Calculations on beryllium-site carbon in wurtzite BeO (#186) (relaxed off-site C, interstitial–vacancy-like configuration, defect charge -2) with HSE06 yield a minimum principal value of the onsite force-constant tensor Φii of the carbon atom of 9.7 eV/Å², an on-site IFC of C (intermediate axis) of 31.8 eV/Å² and a maximum principal value of the onsite force-constant tensor Φii of the carbon atom of 74.2 eV/Å².